Calculated properties

crystal & symmetry & system & method & remark & result \\
\hline
4H-SiC & - & complex formed by a carbon monovacancy and vanadium at the silicon position, hexagonal-site C plus hexagonal-site Si, spin moment 1 μB at q = 0, 0 μB at q = -1 & DD-r²SCAN & the spin is unsure & mass-weighted displacement ΔQ between the charge states (0/-1) 1.63 amu^½ Å; largest displacement of an atom between the charge states (0/-1) 0.13 Å \\
aqueous conversion of [Co(C5H7NO4)(H2O)3] (octahedral, quartet, ligand bound by 1 amine N and 2 carboxyl O) to [Co(C5H7NO4)(H2O)5] (octahedral, quartet, ligand bound by 1 carboxyl O) & - & balanced by liquid water; ligand, in any protonation state: L-glutamate & ωB97M-V/SMD//B3LYP-D4 with 12 explicit outer waters and a learned potential's vibrations & not checked against measurements; unsure by about 10 kJ/mol & standard Gibbs energy change at 25 °C 16.0 kJ/mol \\
cubic Sc2O3 & No. 206 & indium interstitial (In_i), most stable configuration on the diffusion path & DFT (PBEsol) & a rival form or path lies close; not checked against measurements & relaxation volume (charge +1, Fermi level at the valence band top) 17.8 Å³; relaxation volume (charge +1, Fermi level at the conduction band bottom) 18.8 Å³ \\
diamond cubic Si & Fd-3m & Pt on Si's site next to interstitial C, net spin 0 μB at charge 0 and 1 μB at charge -1, in a metastable form at charge 0 & HSE06 hybrid DFT & the same atoms are lower as another defect; a lower electronic state was found; such energies were too low in their lab check & vertical emission energy if radiative (electron capture at charge 0) 0.35 eV; vertical photoionization energy (electron release from charge -1) 1.03 eV; vertical emission energy if radiative (hole capture at charge -1) 0.11 eV; vertical photoionization energy (hole release from charge 0) 0.79 eV \\
the aqueous reaction HCl + Zr(OH)(OSiH3)3 → SiH3(OH) + ZrCl(OH)(OSiH3)2 & - & undissociated molecules at 1 mol/L in pure water, no explicit solvent & ωB97M-V/SMD//B3LYP-D4 & checked against only a few measurements & Gibbs energy of reaction at 25 °C -19.4 kJ/mol; electronic energy of reaction -25.6 kJ/mol \\
Li diffusion along the Σ5 (310)[001] symmetric tilt grain boundary in fcc Rh & - & - & DFT (PBEsol) & the same calculation in r2SCAN missed its lab check & segregation energy from its most stable site in bulk Rh (negative if bound) -0.34 eV \\
a-InGaO (In:Ga = 1:2) & - & O atom (bonded to 1 In and 2 Ga; 3.17 Å from the defect) at an O vacancy (charge 0; the missing O was bonded to 1 In and 2 Ga; nearest metals Ga at 1.6 Å, In at 1.7 Å, Ga at 1.9 Å, Ga at 3.0 Å and Ga at 3.4 Å) & r2SCAN meta-GGA & such values missed their lab check; a learned potential made the glass & quadrupole coupling C_Q of ¹⁷O 6.21 MHz; field-gradient asymmetry η 0.37 \\
wurtzite GaN & P63mc & F on N's site next to S on N's site, net spin 1 μB at charge +2 and 0 μB at charge +1 & HISS + one-dimensional multiphonon theory with HSE06 coupling & one charge is never the lowest (negative U); the pair isn't bound at some charges; such values missed their lab check badly, and real capture can be far faster & direct multiphonon capture cross-section at 300 K (hole capture at charge +1) 2.1e-19 cm² \\
a-InGaZnO (In:Ga:Zn = 3:2:1) & - & O atom (neighbours Zn at 1.90 Å (which has 4 O), Zn at 1.99 Å (4 O), In at 2.14 Å (6 O), In at 2.42 Å (6 O)), defect-free quenched configuration #7, spectral broadening 1 eV, measured ZnO peak used as the energy calibration standard & LAK with a full core hole on r²SCAN geometries & such values missed their lab check; a learned potential made the glass & onset of the O K-edge absorption (where the cross-section reaches 0.25 Mb) 531.51 eV; centroid of the O K-edge absorption (over 528 to 548 eV) 538.44 eV; peak energy of the O K-edge absorption (1st of 3 peaks) 533.8 eV; peak energy of the O K-edge absorption (2nd of 3 peaks) 537.4 eV; peak energy of the O K-edge absorption (3rd of 3 peaks) 542.5 eV \\
Ge & - & nitrogen–carbon complex (N_Ge–C_Ge), at the measured lattice, charge -3, C1 symmetry, atom: the defect's N, with 1 C and 1 Ge as neighbours & r2SCAN meta-GGA & - & on-site force constant (stiffest axis, with all other atoms held) 77.4 eV/Å²; on-site force constant (middle axis, with all other atoms held) 6.35 eV/Å²; on-site force constant (softest axis, with all other atoms held) 2.91 eV/Å² \\
a-InGaZnO (In:Ga:Zn = 1:1:2) & - & O atom (bonded to 2 In and 2 Zn; 2.94 Å from the defect) at interstitial H (charge -1; as H on metal; nearest metals Zn at 1.6 Å, Ga at 1.7 Å, Ga at 3.5 Å, In at 3.5 Å and In at 3.6 Å) & HSE06 on r²SCAN geometries & such values missed their lab check; a learned potential made the glass; usually not the lowest form at this charge & quadrupole coupling C_Q of ¹⁷O 1.78 MHz \\
gas-phase abstraction TiCpCl3 + GeH3 → TiCpCl2 + GeH3Cl & - & - & transition-state theory with Eckart tunneling on PBE0-D3(BJ)//ωB97X-D3(BJ) & not checked against measurements & log10 of the rate constant in cm³ molecule⁻¹ s⁻¹ (100 °C, high-pressure limit) -13.4; log10 of the rate constant in cm³ molecule⁻¹ s⁻¹ (200 °C, high-pressure limit) -13.6; log10 of the rate constant in cm³ molecule⁻¹ s⁻¹ (300 °C, high-pressure limit) -13.7; log10 of the rate constant in cm³ molecule⁻¹ s⁻¹ (400 °C, high-pressure limit) -13.7 \\